Computed values

When BiFe$_2$NaO$_6$ (R3) (FM spin arrangement) is calculated with HLE17, the maximum local spin moment is 3.673 Bohr magnetons.
When F$_2$I$_2$Ru (Cmmm) is calculated with PBE0 (remark: doubtful: the result may have an error that comes from the set-up or the analysis), the maximum local spin moment is 1.336 Bohr magnetons.
When BaFeO$_8$S$_2$ (P$\bar{3}$m1) (uniaxially strained by +0.75% along [0001]) is calculated with r²SCAN0, the maximum local spin moment is 3.679 Bohr magnetons.
We ran r²SCANh on ClCr$_2$IS$_2$ (Pmm2) and found that its maximum local spin moment is 3.101 Bohr magnetons.
We ran PBEsol+U on CoB2O4 (C2/c) (spins up-up-down-down) and found that its maximum local spin moment is 2.685 Bohr magnetons.
When Co$_2$Ga$_3$RuSc$_3$ (P$\bar{6}$2m) is calculated with LDA (remark: doubtful), the maximum local spin moment is 0.000 Bohr magnetons.
When CrRh$_6$Y (P4/mmm) (with the lattice vectors of YCrPt$_6$) is calculated with PBEsol (remark: doubtful), the maximum local spin moment is 0.433 Bohr magnetons, the MAE (positive for easy axis) is 0.005 meV/atom and the MAE per unit volume (positive for easy-axis anisotropy) is 0.048 MJ/m³.
We ran rVV10 on C$_{30}$H$_{16}$N$_9$ (P$\bar{1}$) and found that its maximum local spin moment is 0.055 Bohr magnetons.